compound	case	functional	remark	⁹¹Zr isotropic hyperfine coupling constant [MHz]
monoclinic ZrO₂	pair made of a H interstitial defect and a F interstitial defect, charge +1, spin 1/2, about C1 symmetry, nucleus: Zr with 7 O at 2.06 to 2.27 Å, 3.06 Å from the atom with the most spin	PBEsol on HSE06 geometries	the isotropic part is numerically unsure by about 3 MHz; the isotropic part lacks core polarization	1.56